DFT results

Formula & Symmetry & Case & Theory & Result \\
\hline
Sc5Hf3N8 (scandium hafnium nitride) & R-3m, No. 166 & point defect O(N) (next to 3 Hf and 3 Sc), 1 of 16 replaced & HSE06 & density of states within about 0.4 eV of the Fermi energy 0.189 states/eV per atom \\
TaCo8 intermetallic & I4/mmm, No. 139 & - & PBEsol & density of states within about 0.4 eV of the Fermi energy 1.168 states/eV per atom; spin polarization P close to the Fermi level -52.24 %; largest single-site spin moment (m_max) 1.381 μ_B \\
Mg3YRhNi7 & Cm & Cd substituting for Mg (next to 1 Mg, 9 Ni, 3 Rh and 3 Y), 1 in 9 & PBEsol & density of states within about 0.4 eV of the Fermi energy 0.939 states/eV per atom \\
ordered CoNiGe0.5Si1.5 & Pm, No. 6 & point defect Si(Ge) (q = 0), periodic cell with 32 atoms & PBEsol & density of states within about 0.4 eV of the Fermi energy 0.360 states/eV per atom \\
Sc5Co2As & Fmmm & - & WC & density of states within about 0.4 eV of the Fermi energy 1.044 states/eV per atom \\
AuCu4Sn3 & Pmm2 & neutral Sn-on-Au antisite, 32-atom cell & r2SCAN & density of states within about 0.4 eV of the Fermi energy 0.333 states/eV per atom \\
La3Y2ScTe6 (lanthanum yttrium scandium telluride) & C2/m, No. 12 & - & TM & density of states within about 0.4 eV of the Fermi energy 0.670 states/eV per atom \\
NbMoPt14 intermetallic & P4/mmm, No. 123 & point defect Va(Pt) (q = 0) (site 5 of 5), periodic cell with 32 atoms & HSE12s & density of states within about 0.4 eV of the Fermi energy 0.592 states/eV per atom \\